Computed values

[r2SCAN] hexagonal CaIn₂Pd₄Y (P-6m2, #187) (remark: metallic, and in good metals electrons carry most of the heat): electronic thermal conductivity by Wiedemann Franz at 300 K = 54 W/(m K), bulk over shear modulus = 2.69, longitudinal sound speed = 4.04 km/s, transverse sound speed = 2.02 km/s, mean sound speed = 2.26 km/s, Debye temperature = 246 K, minimum lattice thermal conductivity = 0.60 W/(m K)
[r2SCAN] tetragonal CaIr₂Nb₂ (I4/mmm, #139) (remark: metallic, and in good metals electrons carry most of the heat): electronic thermal conductivity by Wiedemann Franz at 300 K = 38 W/(m K), bulk over shear modulus = 2.88, longitudinal sound speed = 4.83 km/s, transverse sound speed = 2.35 km/s, mean sound speed = 2.64 km/s, Debye temperature = 287 K, minimum lattice thermal conductivity = 0.71 W/(m K)